Calculated properties

r2SCAN with a full core hole gives an O atom (neighbours Ga at 1.86 Å (which has 4 O), Ga at 1.89 Å (4 O), Ga at 1.98 Å (3 O); 3.29 Å from the defect) at an O vacancy (charge 0; the missing O was bonded to 2 In, 1 Ga and 1 Zn; nearest metals In at 1.7 Å, Ga at 1.8 Å, In at 2.7 Å, Zn at 2.7 Å and Ga at 3.6 Å) in non-crystalline In–Ga–Zn oxide with [In]:[Ga]:[Zn] = 3:1:2 (1 eV broadening, energy scale calibrated to ZnO's measured peak) (remark: such values missed their lab check; a learned potential made the glass) an oxygen K-edge photoabsorption onset (defined by σ reaching 0.25 Mb) of 532.39 eV, a center of mass of the O K-edge XAS spectrum between 528 and 548 eV of 538.53 eV, an O K-edge XANES peak energy (peak 1 of 3) of 535.3 eV, an energy of the 2nd of 3 maxima in the oxygen K-edge X-ray absorption spectrum of 539.0 eV and a position of the 3rd of 3 oxygen K-edge X-ray absorption peaks of 546.3 eV.
LAK with a full core hole on r2SCAN geometries gives the mean spectrum of 8 random O atoms in non-crystalline In–Ga–Zn oxide with [In]:[Ga]:[Zn] = 2:1:2 (defect-free, quenched sample 6, 1 eV broadening, energy scale calibrated to ZnO's measured peak) (remark: such values missed their lab check; a learned potential made the glass) an oxygen K-edge photoabsorption onset (defined by σ reaching 0.25 Mb) of 531.60 eV, a center of mass of the O K-edge XAS spectrum between 528 and 548 eV of 538.47 eV, an O K-edge XANES peak energy (peak 1 of 2) of 534.3 eV and an energy of the 2nd of 2 maxima in the oxygen K-edge X-ray absorption spectrum of 538.2 eV.
r2SCAN with half a core hole gives an O atom (neighbours Ga at 1.85 Å (which has 4 O), Zn at 1.97 Å (4 O), Zn at 2.02 Å (4 O), Zn at 2.12 Å (5 O)) in amorphous ternary oxide containing gallium and zinc in a mole ratio of 1 to 2 (defect-free, quenched sample 6, 1 eV broadening, energy scale calibrated to ZnO's measured peak) (remark: such values missed their lab check; a learned potential made the glass) an oxygen K-edge photoabsorption onset (defined by σ reaching 0.25 Mb) of 532.14 eV, a center of mass of the O K-edge XAS spectrum between 528 and 548 eV of 539.15 eV, an O K-edge XANES peak energy (peak 1 of 3) of 535.9 eV, an energy of the 2nd of 3 maxima in the oxygen K-edge X-ray absorption spectrum of 538.4 eV and a position of the 3rd of 3 oxygen K-edge X-ray absorption peaks of 540.9 eV.
r2SCAN with a full core hole gives an O atom (neighbours Ga at 1.95 Å (which has 5 O), Ga at 2.01 Å (5 O), In at 2.18 Å (6 O), In at 2.42 Å (5 O)) in non-crystalline In–Ga–Zn oxide with [In]:[Ga]:[Zn] = 2:2:1 (defect-free, quenched sample 5, 1 eV broadening, energy scale calibrated to ZnO's measured peak) (remark: such values missed their lab check; a learned potential made the glass) an oxygen K-edge photoabsorption onset (defined by σ reaching 0.25 Mb) of 532.10 eV, a center of mass of the O K-edge XAS spectrum between 528 and 548 eV of 538.42 eV, an O K-edge XANES peak energy (peak 1 of 2) of 533.7 eV and an energy of the 2nd of 2 maxima in the oxygen K-edge X-ray absorption spectrum of 539.3 eV.
r2SCAN with half a core hole predicts that an O atom (neighbours Ga at 1.97 Å (which has 5 O), In at 2.17 Å (6 O), Ga at 2.18 Å (5 O), In at 2.19 Å (7 O)) in amorphous ternary oxide containing indium and gallium in a mole ratio of 2 to 1 (defect-free, quenched sample 5, 1 eV broadening, energy scale calibrated to ZnO's measured peak) (remark: such values missed their lab check; a learned potential made the glass) has an oxygen K-edge photoabsorption onset (defined by σ reaching 0.25 Mb) of 531.73 eV, a center of mass of the O K-edge XAS spectrum between 528 and 548 eV of 538.82 eV, an O K-edge XANES peak energy (peak 1 of 4) of 533.6 eV, an energy of the 2nd of 4 maxima in the oxygen K-edge X-ray absorption spectrum of 536.5 eV, a position of the 3rd of 4 oxygen K-edge X-ray absorption peaks of 538.7 eV and a X-ray absorption peak energy E_p (O K edge, 4th of 4 peaks) of 541.2 eV.
LAK with a full core hole on r2SCAN geometries gives an O atom (of a hydroxyl; neighbours Zn at 1.94 Å (which has 4 O), In at 2.06 Å (6 O); H at 0.999 Å; 1.0 Å from the defect) at interstitial H (charge +1; as a hydroxyl; nearest metals Zn at 2.3 Å, Zn at 2.5 Å, In at 2.6 Å, In at 2.9 Å and Zn at 2.9 Å) in amorphous In-Zn oxide (In:Zn = 1:3) (1 eV broadening, energy scale calibrated to ZnO's measured peak) (remark: such values missed their lab check; a learned potential made the glass; includes a lasting rearrangement of the glass) an oxygen K-edge photoabsorption onset (defined by σ reaching 0.25 Mb) of 533.22 eV, a center of mass of the O K-edge XAS spectrum between 528 and 548 eV of 539.61 eV, an O K-edge XANES peak energy (peak 1 of 2) of 537.1 eV and an energy of the 2nd of 2 maxima in the oxygen K-edge X-ray absorption spectrum of 539.0 eV.
r2SCAN with a full core hole gives an O atom (neighbours Ga at 1.83 Å (which has 4 O), Ga at 1.87 Å (4 O), Zn at 2.06 Å (4 O)) in low-density amorphous structure of InGaZnO4 at 4.75 grams per cubic centimetre (defect-free, quenched sample 5, 1 eV broadening, energy scale calibrated to ZnO's measured peak) (remark: such values missed their lab check; a learned potential made the glass) an oxygen K-edge photoabsorption onset (defined by σ reaching 0.25 Mb) of 532.27 eV, a center of mass of the O K-edge XAS spectrum between 528 and 548 eV of 538.45 eV, an O K-edge XANES peak energy (peak 1 of 3) of 535.0 eV, an energy of the 2nd of 3 maxima in the oxygen K-edge X-ray absorption spectrum of 537.5 eV and a position of the 3rd of 3 oxygen K-edge X-ray absorption peaks of 540.0 eV.
r2SCAN with a full core hole predicts that an O atom (neighbours Ga at 1.83 Å (which has 4 O), Ga at 1.86 Å (4 O), In at 2.15 Å (6 O)) in amorphous ternary oxide containing indium and gallium in a mole ratio of 1 to 5 (defect-free, quenched sample 6, 1 eV broadening, energy scale calibrated to ZnO's measured peak) (remark: such values missed their lab check; a learned potential made the glass) has an oxygen K-edge photoabsorption onset (defined by σ reaching 0.25 Mb) of 532.79 eV, a center of mass of the O K-edge XAS spectrum between 528 and 548 eV of 538.78 eV, an O K-edge XANES peak energy (peak 1 of 3) of 534.7 eV, an energy of the 2nd of 3 maxima in the oxygen K-edge X-ray absorption spectrum of 537.1 eV and a position of the 3rd of 3 oxygen K-edge X-ray absorption peaks of 540.7 eV.